Computed values

r2SCAN gives CaLa [Pm-3m] a density of states within about 0.4 eV of the Fermi energy of 1.350 states/eV per atom, a Hill shear modulus of 15.33 GPa, a Young's modulus (Voigt–Reuss–Hill average) of 37.77 GPa, an elastic stiffness coefficient c11 of 33.56 GPa, an elastic stiffness coefficient c12 of 18.41 GPa and an elastic stiffness coefficient c44 of 24.50 GPa. r2SCAN predicts that the point defect As_S (site 2 of 3) in ordered SnS1.75Se0.25 [R3m, no. 160] (7.14% As-doped) (remark: doubtful) has a total magnetization of the cell of 0.333 μ_B and a max. atomic spin moment ms of 0.095 μ_B.